Within HSE06 with spin–orbit coupling, conduction electrons in tetragonal B1 Ba2 N3 Sr1 (P4/mmm, tetragonal) is found to have a maximum S²σ/τ at room temperature for abs(S) ≥ 100 μV/K of 3.5 ×10¹⁰ W/(m K² s) and a maximum S²σ/τ at 600 K for abs(S) ≥ 100 μV/K of 10 ×10¹⁰ W/(m K² s).

Within DFT (r2SCAN), orthorhombic B3 Ba5 Br1 O9 (C2221, orthorhombic) is found to have a powder d_eff of 0.62 pm/V, a largest nonlinear optical coefficient d with fundamental and second harmonic polarised in the same direction of 0.84 pm/V and a Miller's delta of 0.062 pm/V.

monoclinic O3 Se1 Zn1 (P21/c, monoclinic) was studied in DFT (r2SCAN), where its rms displacement u_rms of Zn along [100] at T = 298 K equals 0.112 angstrom, its b-axis RMS displacement of Zn at 298 K equals 0.106 angstrom, its square root of the c-axis mean-square displacement (MSD) of Zn at 298 K equals 0.104 angstrom, its rms displacement u_rms of Se along [100] at T = 298 K equals 0.093 angstrom, its b-axis RMS displacement of Se at 298 K equals 0.102 angstrom and its square root of the c-axis mean-square displacement (MSD) of Se at 298 K equals 0.105 angstrom.

orthorhombic FeSi2 was studied in DFT (r2SCAN), where its isotropic average of the static dielectric tensor equals 39.1, its mean polar phonon frequency equals 57 meV and its average phonon energy equals 42 meV. Experimentally, FeSi2 (Cmce) has a static permittivity of 31 (β, direct measurement).

Within PBEsol with spin–orbit coupling, hexagonal Sb3 Si1 Zr5 (P63/mcm, hexagonal) is found to have a maximum phonon energy of 47 meV.

Within HSE06 with spin–orbit coupling, holes in trigonal Mg1 O9 Sr3 Ta2 (P-3m1, trigonal) is found to have a thermopower S with 1e+18 carriers/cm³ at room temperature of 715 μV/K, a thermopower S with 1e+19 carriers/cm³ at room temperature of 517 μV/K, a thermopower S with 1e+20 carriers/cm³ at room temperature of 321 μV/K and a thermopower S with 1e+21 carriers/cm³ at room temperature of 146 μV/K.

hexagonal Ga1 Lu1 O3 (P63cm, hexagonal) was studied in DFT (r2SCAN), where its percent change in lattice parameter a per 1% change in volume equals 0.41 and its percent c-axis strain at 1% volumetric strain equals 0.18.

Holes in orthorhombic Ag1 Ba1 S3 Y1 (Cmcm, orthorhombic) was studied in HSE06 with spin–orbit coupling, where its thermopower S with 1e+18 carriers/cm³ at room temperature equals 485 μV/K, its thermopower S with 1e+19 carriers/cm³ at room temperature equals 294 μV/K, its thermopower S with 1e+20 carriers/cm³ at room temperature equals 144 μV/K and its thermopower S with 1e+21 carriers/cm³ at room temperature equals 60 μV/K.

Within r²SCAN+U, monoclinic Co1 O6 Pd1 Y2 (P21/c, monoclinic) is found to have an rms displacement u_rms of Y along [100] at T = 298 K of 0.071 angstrom, a b-axis RMS displacement of Y at 298 K of 0.063 angstrom, a square root of the c-axis mean-square displacement (MSD) of Y at 298 K of 0.074 angstrom, an rms displacement u_rms of Co along [100] at T = 298 K of 0.068 angstrom, a b-axis RMS displacement of Co at 298 K of 0.066 angstrom and a square root of the c-axis mean-square displacement (MSD) of Co at 298 K of 0.064 angstrom.

Within r²SCAN+U, tetragonal Al1 Cr1 O6 Sn1 (P42nm, tetragonal) (at 300 K) is found to have an a-axis lattice thermal conductivity of a single 100 nm grain of 6.7 W/(m K), a b-axis lattice thermal conductivity of a single 100 nm grain of 6.7 W/(m K) and a lattice contribution to the thermal conductivity along c within one grain of size 100 nm of 5.9 W/(m K).

Within r²SCAN with spin–orbit coupling, tetragonal Ag1 La5 S8 (I-4, tetragonal) is found to have an electrical conductivity per relaxation time σ/τ of the undoped material at 900 K of 7.1e-05 ×10¹⁸ per Ω m s.

Within HSE06 with spin–orbit coupling, electrons in layered LiRhO2 (R-3m) is found to have a thermopower S with 1e+18 carriers/cm³ at 900 K of -811 μV/K, a thermopower S with 1e+19 carriers/cm³ at 900 K of -612 μV/K, a thermopower S with 1e+20 carriers/cm³ at 900 K of -415 μV/K and a thermopower S with 1e+21 carriers/cm³ at 900 K of -223 μV/K.

tetragonal Ba2 Lu2 O5 (P4/mmm, tetragonal) was studied in DFT (r2SCAN) (remark: has imaginary modes; without LO-TO splitting), where its highest optical phonon frequency at Γ equals 724 cm^-1.

monoclinic Ba2 Ge1 S5 (Cm, monoclinic) was studied in r²SCAN+rVV10 and r²SCAN (remark: signs depend on the cell's orientation), where its piezoelectric matrix element e31 (stress-charge form) equals -0.26 C m⁻², its piezoelectric matrix element e32 (stress-charge form) equals -0.06 C m⁻², its piezoelectric matrix element e33 (stress-charge form) equals 0.47 C m⁻² and its piezoelectric matrix element e35 (stress-charge form) equals 0.16 C m⁻².

Within r²SCAN+rVV10, orthorhombic Cs2 Pd3 S4 (Fmmm, orthorhombic) is found to have a one-dimensional rms displacement of Cs atoms at 0 K of 0.048 angstrom, a one-dimensional rms displacement of Pd atoms at 0 K of 0.040 angstrom and a one-dimensional rms displacement of S atoms at 0 K of 0.053 angstrom.

Within r²SCAN+U+rVV10, rhombohedral Co3 Ni1 O8 (R-3m, rhombohedral) (remark: without LO-TO splitting) is found to have a highest optical phonon frequency at Γ of 650 cm^-1.